DFT results

crystal	symmetry	theory	result
RuCo2NiAl4	P4/mmm	GGA-PBEsol	average volume per atom 11.9 Å3/atom
Pt-Cu compound Pt5Cu3	#123	r²SCAN	B0 228 GPa